Calculated properties

When monoclinic La$_{2}$Y$_{3}$Sn$_{2}$ (C2/m, #12) is calculated with DFT-r2SCAN, the electrons per atom (filled shells, La 5d) is 2.1, the band centre from the Fermi level (filled shells, La 5d) is -1.24 eV, the electrons per atom (filled shells, La 4f) is 0.1, the band centre from the Fermi level (filled shells, La 4f) is -0.97 eV, the electrons per atom (filled shells, Y 4d) is 1.9 and the band centre from the Fermi level (filled shells, Y 4d) is -1.32 eV.

When tetragonal Zr$_{4}$MnPd$_{3}$ (P4/mmm, #123) is calculated with DFT-r2SCAN, the largest spin moment within a sphere is 3.48 μB.

When Tl4Ru2OCl10 (I4/mmm) is calculated with r2SCAN+rVV10, the distance to the next valence band of its spin is 0.35 eV.

When orthorhombic TiNiRhPt (Pmmm, #47) is calculated with DFT-r2SCAN, the field gradient Vzz (Ti) is -0.99 ×10²¹ V/m², the field gradient's asymmetry (Ti) is 0.25, the quadrupole coupling size (Ti) is 5.94 MHz, the highest NQR line (Ti) is 1.26 MHz, the field gradient Vzz (Ni) is -1.01 ×10²¹ V/m² and the field gradient's asymmetry (Ni) is 0.91.

We ran r2SCAN+rVV10 on cubic ordered In$_{0.75}$Ga$_{0.25}$Bi (P$\bar{4}$3m, #215) and found that its reflectance (450 nm) is 49 %, its reflectance (550 nm) is 55 %, its reflectance (633 nm) is 58 % and its reflectance (650 nm) is 59 %.

When trigonal La$_{3}$P$_{2}$Se (P$\bar{3}$m1, #164) is calculated with r2SCAN+rVV10, the states at the Fermi level is 0.26 per eV per atom.

When trigonal ordered W$_{0.25}$Mo$_{0.75}$Te$_{0.5}$Se$_{0.5}$S (P3m1, #156) is calculated with r2SCAN+rVV10, the colour CIELAB (L*) is 71, the colour CIELAB (a*) is -1, the colour CIELAB (b*) is -3 and the colour CIELAB (C*) is 3.

We ran r2SCAN+rVV10 on monoclinic Ra$_{4}$SbBr$_{4}$ (C2/m, #12) and found that its field gradient Vzz (Sb) is 3.68 ×10²¹ V/m², its field gradient's asymmetry (Sb) is 0.98, its quadrupole coupling size (Sb) is 48.4 MHz and its highest NQR line (Sb) is 12.8 MHz.